Q: What does LDA give for cubic Mg₆TiO₈ in #225 (-1.5% [001] uniaxial strain)?
A: The lowest optical phonon at the zone centre (negative if imaginary) is 195.9 cm⁻¹.

Q: What does HSE06 give for orthorhombic ZrTiZn₄ in #47?
A: The volume is 16.3 Å³/atom.

Task: estimate the PBEsol result for Zr6In2N in Fm-3m.
Answer: computed band gap 0.00 eV

Task: estimate the r2SCAN result for orthorhombic Zr₂RhP in #38.
Answer: volume 17.7 Å³/atom

Q: What does TPSS give for tetragonal MgHg₂BeTe₄ in #115?
A: The mean electron effective mass is 0.09 m_e.

Task: estimate the v2-sregTM result for orthorhombic AlB₄P₄Sb in #44.
Answer: density of states within about 0.2 eV of the Fermi level 0.031 states/eV per atom

Q: What does PBEsol give for rhombohedral La₂Ge₂Se in #166 (at a pressure of 8 GPa)?
A: The volume is 22.8 Å³/atom.

Task: estimate the vdW-DF-C09 result for tetragonal BaMgIn₃ in #119 (ε_biax = +0.5% in the (001) plane).
Answer: computed band gap 0.00 eV

Q: What does HSE06 give for Nb3Ir in Pm-3n (+0.5% biaxial strain in the (001) plane)?
A: The density of states within about 0.2 eV of the Fermi level is 0.395 states/eV per atom, the energy relative to the unstrained cell is 1.381 meV/atom and the mean in-plane stress, positive in tension is 2.625 GPa.

Q: What does MS2 give for cubic Hf₃Ga in #223?
A: The density of states within about 0.2 eV of the Fermi level is 0.859 states/eV per atom.

Task: estimate the rVV10 result for Y2AlInBr8 in P-1.
Answer: hole mass (harmonic mean over directions) 0.594 m_e, shear modulus (Hill average) 7.26 GPa, Young's modulus (Hill average) 18.87 GPa and Poisson's ratio (Hill average) 0.300

Q: What does optB88-vdW give for trigonal Sn₃Ge₈Si in #156?
A: The lowest optical phonon at the zone centre (negative if imaginary) is 30.75 cm⁻¹.